1. CuGeO3 (R-3): DFT (r2SCAN) Néel temperature 99 K, mean-field ordering temperature 172 K, Curie–Weiss temperature -145 K, magnon band width 103 meV, maximum magnon propagation speed 35 km s⁻¹, smallest spin wave velocity 26 km s⁻¹
2. La2Pd3Ge5 (Ibam): DFT (r2SCAN) lowest volume plasmon energy Ep 13.87 eV
3. Li5AlO4 (Pbca), C on O's site, site 8c at 0.01 0.51 0.75: r2SCAN with HSE06 band edges (remark: further charges may be stable) transition level ε(2+/4+) measured from the VBM 1.43 eV, transition level ε(2+/4+) measured down from the CBM 5.20 eV
4. Ga2Ni9Te (P4/mmm): r2SCAN with spin–orbit coupling MAE per unit volume 0.080 MJ/m³, E_MAE 0.0087 meV per magnetic atom
5. lead iodide/bismuth oxyiodide bilayer: r2SCAN+rVV10 interface dipole -0.006 eV
6. AgK2Sb (Cmcm), point defect H_{i}: DD-RSH-CAM transition level ε(-/+) measured from the VBM 1.28 eV, transition level ε(-/+) measured down from the CBM 0.81 eV
7. Ca2PtZn6 (P-3m1): DFT (r2SCAN) zz component of the Pt electric-field-gradient tensor in its principal axis system -0.64 ×10²¹ V/m², (Vxx − Vyy)/Vzz at the Pt site 0.00
8. La2Ti2O7 (Cmc21): DFT (r2SCAN) effective mass of the electron polaron 6.0 m_0
9. BaBi2B4O10 (P21/c), Bi on Ba's site, in the growth that favours it most: r2SCAN with HSE06 band edges (remark: further charges may be stable) defect formation energy of the +1 charge state for EF at the valence band edge -1.61 eV, defect formation energy of the 0 charge state for EF at the valence band edge 1.18 eV
10. Zn2P2S6 (C2/m): r2SCAN+rVV10 square root of the a-axis mean-square displacement of Zn at 298 K 0.119 Å, square root of the b-axis mean-square displacement of Zn at 298 K 0.118 Å, Zn c-axis RMS displacement at 298 K 0.164 Å, square root of the a-axis mean-square displacement of P at 298 K 0.080 Å, square root of the b-axis mean-square displacement of P at 298 K 0.080 Å, P c-axis RMS displacement at 298 K 0.108 Å
11. Ba2Ir2As2N (P-1), 193Ir Mössbauer spectrum: DFT (r2SCAN) electric quadrupole splitting at the iridium nucleus -0.72 mm/s, zz component of the Ir electric-field-gradient tensor in its principal axis system -4.54 ×10²¹ V/m², (Vxx − Vyy)/Vzz at the Ir site 0.41
12. amorphous Ge7Se73Te20: r2SCAN with HSE06's shift computed Eg (Tauc) 1.347 eV, refractive index at a wavelength of 1550 nm 2.862
13. Fe2TiSb (Fm-3m): r2SCAN with spin–orbit coupling MAE per unit volume -0.52 MJ/m³, E_MAE -0.091 meV per magnetic atom
14. Zn4Cu3Ir (Pmma), 193Ir Mössbauer spectrum: DFT (r2SCAN) electric quadrupole splitting at the iridium nucleus 1.72 mm/s, zz component of the Ir electric-field-gradient tensor in its principal axis system 10.8 ×10²¹ V/m², (Vxx − Vyy)/Vzz at the Ir site 0.42
15. Zn3PtPd12 (P4/mmm): DFT (r2SCAN) zz component of the Pt electric-field-gradient tensor in its principal axis system -6.70 ×10²¹ V/m², (Vxx − Vyy)/Vzz at the Pt site 0.00
16. Ga3Hf5 (P6_3/mcm): DFT (r2SCAN) computed band gap with SOC 0.00 eV
17. C14H8Mn2MoN12 (P-1): r2SCAN with spin–orbit coupling MAE per unit volume 0.030 MJ/m³, E_MAE 0.044 meV per magnetic atom
18. Ga4Ir3RhY2 (P-4m2): DFT (r2SCAN) zz component of the Y electric-field-gradient tensor in its principal axis system -1.28 ×10²¹ V/m²
19. AuPdZrHf (P4mm), 197Au Mössbauer spectrum: DFT (r2SCAN) electric quadrupole splitting at the gold nucleus -2.03 mm/s, zz component of the Au electric-field-gradient tensor in its principal axis system -19.1 ×10²¹ V/m², (Vxx − Vyy)/Vzz at the Au site 0.00
20. AlGa4Fe (I4/mcm): r2SCAN with spin–orbit coupling orbital moment of Fe for a-axis magnetisation 0.050 μB
21. AuAgPt2Ba6 (R3), 197Au Mössbauer spectrum: DFT (r2SCAN) electric quadrupole splitting at the gold nucleus -0.38 mm/s, zz component of the Au electric-field-gradient tensor in its principal axis system -3.56 ×10²¹ V/m², (Vxx − Vyy)/Vzz at the Au site 0.00
22. ZnTe (P6_3mc), conduction electrons: r2SCAN with spin–orbit coupling maximum S²σ/τ at 300 K for abs(S) ≥ 100 μV/K 1.3 ×10¹⁰ W/(m K² s)
23. IrLa6Br10 (P-1): r2SCAN+rVV10 effective electron mass along a direction 3° from [010] 12 m_0, electron effective mass along a direction 23° from [111] 37 m_0
24. Co9MoV2 (R3m): r2SCAN with spin–orbit coupling MAE per unit volume -0.12 MJ/m³, E_MAE -0.0086 meV per magnetic atom